DFT results

| Crystal | Space group | Case | Theory | Remark | Result |
|---|---|---|---|---|---|
| 3C-CSi | - | B at an interstitial site (B_i), q = +1 | DFT-r2SCAN | - | smallest eigenvalue of the on-site force-constant matrix of B 9.6 eV/Å²; on-site IFC of B (intermediate axis) 22.5 eV/Å²; B self-force constant along the stiffest principal axis 22.5 eV/Å² |
| zinc-blende AlAs | F-43m, no. 216 | substitutional B impurity at the As site (BAs), q = -2 | DFT-HSE06 | - | isotropic on-site force constant of B 14.7 eV/Å² |
| zinc-blende AlP | F-43m | B on P's site, charge -2 | DFT-r2SCAN | - | isotropic on-site force constant of B 15.6 eV/Å² |
| indium gallium zinc oxide (ZnInGaO4) | R3m, no. 160 | B at the Zn position, ordered structure, +1 charge state | DFT-HSE06 | its small supercell probably lowers the symmetry | smallest eigenvalue of the on-site force-constant matrix of B 20.3 eV/Å²; on-site IFC of B (intermediate axis) 20.7 eV/Å²; B self-force constant along the stiffest principal axis 20.8 eV/Å² |
| bixbyite In2O3 | Ia-3 | B on In's site, C2-symmetric In site, neutral, B relaxed off the site, like an interstitial beside a vacancy | DFT-HSE06 | - | smallest eigenvalue of the on-site force-constant matrix of B 17.7 eV/Å²; on-site IFC of B (intermediate axis) 38.2 eV/Å²; B self-force constant along the stiffest principal axis 42.4 eV/Å² |
| periclase (MgO) | - | B at an interstitial site (B_i), q = +3 | DFT-PBEsol | - | isotropic on-site force constant of B 30.6 eV/Å² |